formula  system  functional  remark  result
OH/H-terminated Si(100)-(2×1) (one of each per dimer, all OH on the same side of the dimer row)  Cl atom (bonded to Nb; Cl-Nb 2.27 Å) of intact adsorbed NbCl5, coverage 0.85 × 10¹⁴ cm⁻²  r2SCAN on r2SCAN+rVV10 geometries  the surface is metastable, as it has a lower form; less sure, as electrons probably drifted into a level that the hole pulls down  Q_Bader of Cl (final state, incl. core-hole charge) 0.10 e; change in adsorbate Bader electron population from the ground state to the core-hole state (overestimates electron transfer) 0.35
clean Ge(100)-p(2×2) surface with asymmetric dimers  Cl atom (bonded to Ge of the surface) of the adsorbed product of the step SiCl3* → SiCl2* + Cl* (earlier: Si2Cl6 dissociates at its bond to SiCl3; SiCl3 = trichlorosilyl), coverage 0.78 × 10¹⁴ cm⁻²  r2SCAN on r2SCAN+rVV10 geometries  the product may have lower forms  ground-state partial charge on Cl from Bader analysis -0.56 e; Q_Bader of Cl (final state, incl. core-hole charge) 0.07 e; change in adsorbate Bader electron population from the ground state to the core-hole state (overestimates electron transfer) 0.27